rev-vdW-DF2//r2SCAN+rVV10 gives the reaction Mo(C6H6)2 → C12H11Mo* + H* (by C-H scission) at a full inhibitor layer of butanethiol (bound by BuSH → C4H9* + S* + ½ H2; 2.7 per nm²), less one molecule per cell, on bare W(110) surface (lateral cell area: 1.48 nm²) (remark: not checked against measurements; a higher saddle may lie on the way; a spectator ligand has slipped on or left its metal; an unconfirmed saddle; the inhibitors move aside, over an unknown barrier) a transition-state energy relative to the adsorbed state of 0.57 eV. rev-vdW-DF2//r2SCAN+rVV10 gives the reaction H* + H* → H2(g) (recombinative desorption) at two neighbouring top atoms (Ge-H and Ge-H) on hydrogen-passivated silicon (111) surface (1.15 nm² slab cell) (remark: r2SCAN+rVV10 missed its lab check on barriers) an E_a of 1.57 eV, a ΔE‡_rev (adsorbed products) of -0.03 eV and a maximum uphill energy along the full pathway through desorption, from any state to any later one of 1.66 eV. rev-vdW-DF2//r2SCAN+rVV10 predicts that the etch step (*Si)SiCl3 → *SiCl + SiCl2(g) (SiCl2 leaving; once the site has reacted with 2 HCl) on (2×1) Si(100) with H on every dimer atom, one each (lateral cell area of 1.18 nm²) (remark: r2SCAN+rVV10 missed its lab check on barriers) has an E_a of 1.43 eV, a barrier for the reverse step, starting from the adsorbed products of 0.20 eV and an effective activation energy E_a,eff (largest uphill climb from any state to a later one, desorption included) of 1.60 eV. optB88-vdW//r2SCAN+rVV10 predicts that the reaction O-H* + Mo(PhEt)2 → O-Mo(PhEt)(PhEt·H)* (Mo(PhEt)2 = bis(ethylbenzene)molybdenum) at a full inhibitor layer of bis(dimethylamino)dimethylsilane (bound by SiMe2(NMe2)2 + H* → SiC4H12N* + C2H7N; 1.8 per nm²), less one molecule per cell, on non-crystalline Al₂O₃ with 7.2 surface OH groups per square nanometer (lateral cell area: 1.11 nm²) (remark: not checked against measurements; an unconfirmed saddle; crowded by its periodic images; one patch of a glass that a learned potential made; the slab has a lower form) has a transition-state energy relative to the adsorbed state of 1.63 eV. RPBE//r2SCAN+rVV10 predicts that the etch step (*N)2(*NH)Si(SH) + H2O(g) → (*N)2(*NH)Si(OH) + H2S(g) (H2O replacing SH) on β-Si₃N₄(0001) with surface group densities of 6.0 nm⁻² for NH₂ and 6.0 nm⁻² for NH (periodic slab with a lateral area of 1.50 nm²) (remark: r2SCAN+rVV10 missed its lab check on barriers; a higher saddle may lie on the way) has a ΔE‡ relative to the adsorbed reactants of 2.10 eV, an E_TS (relative to separated reactants) of 1.96 eV and a ΔE‡_rev (adsorbed products → TS) of 2.68 eV. r2SCAN+rVV10 predicts that the reaction O-H* + (O)2Si(OEt)2* → (O)3Si(OEt)* + EtOH (later ligand exchange; following O-H* + Si(OEt)4 → O-Si(OEt)3* + EtOH and then O-H* + O-Si(OEt)3* → (O)2Si(OEt)2* + EtOH; the grafted Si is bonded to two O of the surface) on non-crystalline SiO₂ with 4.1 surface OH per nm² (1.45 nm² slab cell) (remark: this method missed its lab check on barriers; may be largely strain; one patch of a glass that a learned potential made) has an E_a of 1.81 eV and a ΔE‡_rev (adsorbed products) of 0.88 eV. r2SCAN+rVV10 predicts that the reaction [C5H7O2]* + Ru(EtCp)2 → EtCp* + [C5H7O2]Ru(EtCp)* (Ru(EtCp)2 = bis(ethylcyclopentadienyl)ruthenium) at a full inhibitor layer of acetylacetone (enol) (bound by Hacac + OH* → C5H7O2* + H2O; 3.3 per nm²) on non-crystalline HfO₂ with 6.7 surface OH groups per square nanometer (lateral cell area: 1.19 nm²) (remark: not checked against measurements; crowded by its periodic images; from a constrained structure, not a true saddle; one patch of a glass that a learned potential made) has a transition-state energy relative to the adsorbed state of 4.62 eV. ωB97M-V//r2SCAN+rVV10 predicts that the ligand transfer O* + NbF5 → O-NbF4* + F*, which hands F to a top Mo atom (originally bonded to 6 O) on MoO₃(010) (α phase, bare surface) (lateral cell area of 1.29 nm²) (remark: not checked against measurements; a higher saddle may lie on the way; a lower path may exist; the slab may be too thin) has an intrinsic barrier from the adsorbed state of 1.19 eV, an E_TS relative to the separated reactants of 0.52 eV, a reverse activation barrier, E_a,rev of 0.29 eV and an overall barrier (largest rise from any state to a later one) of 1.19 eV. rev-vdW-DF2//r2SCAN+rVV10 gives the etch step *Ga + *AsH2 + HF(g) → *Ga-F + AsH3(g) (HF turning AsH2 into AsH3; once the site has reacted with 1 HF) on GaAs(110), with one OH on each top Ga and one H on each top As (lateral cell area of 1.35 nm²) (remark: not checked against measurements; a higher saddle may lie on the way; a lower path may exist; a surface atom is also pulled from its site; the saddle covers only a later part of the step; the surface is metastable, as it has a lower form) an intrinsic barrier from the adsorbed state of 1.22 eV and an E_TS relative to the separated reactants of 0.34 eV. rev-vdW-DF2//r2SCAN+rVV10 predicts that the reaction CoCp2 → C10H9Co* + H* (by C-H scission; CoCp2 = bis(cyclopentadienyl)cobalt) on bare Ru(0001) surface (lateral cell area: 1.01 nm²) (remark: r2SCAN+rVV10 missed its lab check on barriers) has a transition-state energy relative to the adsorbed state of 0.22 eV and an apparent activation energy relative to the separated reactants of -1.44 eV. optB88-vdW//r2SCAN+rVV10 gives the reaction Ru(EtCp)(dmpd) → Ru(dmpd)* + EtCp* (Ru(EtCp)(dmpd) = (2,4-dimethylpentadienyl)(ethylcyclopentadienyl)ruthenium) at a full inhibitor layer of pyridine (bound by pyridine → C5H4N* + ½ H2; 4.5 per nm²), less one molecule per cell, on clean TiN(100) surface (lateral cell area: 1.78 nm²) (remark: not checked against measurements; from a constrained structure, not a true saddle; its electronic state is in doubt) a transition-state energy relative to the adsorbed state of 6.29 eV. rev-vdW-DF2//r2SCAN+rVV10 predicts that the reaction O-H* + O-Zr(NMe2)3* → (O)2Zr(NMe2)2* + HNMe2 (later ligand exchange; following O-H* + Zr(NMe2)4 → O-Zr(NMe2)3* + HNMe2; the grafted Zr is bonded to one O and one OH of the surface) on non-crystalline InGaZnO₄ with 6.9 surface OH per nm² (1.16 nm² slab cell) (remark: r2SCAN+rVV10 missed its lab check on barriers; a lower path may exist; may be largely strain; one patch of a glass that a learned potential made; the saddle may be that of another motion) has an E_a (relative to an intermediate) of 0.03 eV.